Computed values

Within MACE-MPA-0 (machine-learned potential), Sc₅Ag₄Al (P4/mmm) is found to have an atomic volume of 20.2 A^3/atom.
Within r2SCAN meta-GGA, UHg2 (P6/mmm) is found to have a magnetic moment of 1.12 μ_B/atom.
Within SevenNet-l3i5 (machine-learned potential), CrCo₂CuN (P4/mmm) is found to have an isotropic shear modulus μ (Hill approximation) of 77.31 GPa, a Hill Young's modulus EH of 208.6 GPa, a C11 of 386.3 GPa, a C12 of 168.4 GPa, a C13 of 122.5 GPa and a C33 of 476.4 GPa.
EuAg₂Si₂ (I4/mmm) ((110) plane strained biaxially by +0.8%) was studied in DFT (PBEsol), where its magnetic moment equals 1.35 μ_B/atom.